DFT results

crystal & symmetry & case & functional & remark & result \\
\hline
ScTaRu$_2$ & Fm$\bar{3}$m, No. 225 & - & r2SCAN meta-GGA & - & bulk modulus B 220 GPa \\
LuYO3 & Pnma & - & r2SCAN meta-GGA & - & ε$_{elec}$ from r2SCAN 4.15 \\
ScIn(AsO$_4$)$_2$ & C2/m, No. 12 & (11$\bar{2}$)-oriented surface & r2SCAN meta-GGA & - & surface energy per unit area 0.67 J/m² \\
Sc$_5$Ge$_4$ & Pnma, No. 62 & - & DFT (PBEsol) & - & magnetic moment 0.00 Bohr magnetons per atom \\
Ga4GeSb2Te & I-42m & - & r2SCAN meta-GGA & - & formation enthalpy -0.23 eV atom⁻¹ \\
ordered Ta$_{0.25}$Nb$_{0.75}$C & Cmmm, No. 65 & sulfur dissolved at low concentration & r2SCAN meta-GGA & - & solution energy of S 0.73 eV; solution energy of S at the solubility limit 2.11 eV; change in supercell volume due to one S atom 10.5 Å3 \\
MgGa$_2$SnN$_4$ & I$\bar{4}$2m, No. 121 & (112)-oriented surface & r2SCAN meta-GGA & may be polar & surface energy per unit area 2.05 J/m² \\
Zr$_3$Si$_2$ & P4/mbm, No. 127 & (310)-oriented surface & r2SCAN+rVV10 & - & WF 3.87 eV \\
ordered CuTe$_{0.5}$Se$_{1.5}$ & Cc, No. 9 & - & HSE06+D3 & - & mean atomic volume 21.7 Å³/atom \\
Mg2SiO4 & Cmc21 & - & r2SCAN with spin-orbit coupling, ΔSCF & - & Sb³⁺ Stokes shift 1.22 eV \\
Nb$_2$OsB$_2$ & P4/mnc, No. 128 & (101)-oriented surface & DFT (PBEsol) & - & WF 4.53 eV \\
ScZr$_2$Bi & Cmcm, No. 63 & - & r2SCAN, for its lowest face & - & surface energy 0.74 J/m²; workfunction ϕ 2.95 eV \\